Computed values

r²SCAN run on ReTa4N3 (Amm2) finished: formation energy from the elements = -0.99 eV atom⁻¹
DD-RSH-CAM with spin-orbit coupling run on Y12O12C4N8TeSe (P-3m1) finished: calculated energy band gap = 1.77 eV